Calculated properties

Task: estimate the HSE06+D3 result for As1 Ca1 I1 Zn1 (space group R3̄m).
Answer: calculated band gap 1.55 eV

Q: What does r2SCAN50 give for In2Ga2S3Se (space group P3m1)?
A: The calculated band gap is 4.30 eV.

Q: What does HISS give for ordered Mg₀.₈Zn₀.₂Se (space group R3m)?
A: The calculated band gap is 3.41 eV.

Task: estimate the DD-r2SCANH result for NiAs-type MgSe (space group P6₃/mmc).
Answer: calculated band gap 4.03 eV
When MgSe (zinc blende, F-43m) is measured, the band gap is 4.05 eV (300 K).

Task: estimate the SCAN result for RbIrS2 (space group R-3m).
Answer: calculated band gap 1.52 eV

Task: estimate the HSE06 result for ordered Ge₀.₂₅Si₀.₇₅ (space group Pmm2).
Answer: calculated band gap 0.84 eV

Task: estimate the revPBE0 result for Ba2SSe (space group R-3m).
Answer: calculated band gap 3.72 eV

Q: What does HSE06 give for Pd2 S1 Se5 Sn2 (space group Cm)?
A: The calculated band gap is 1.56 eV.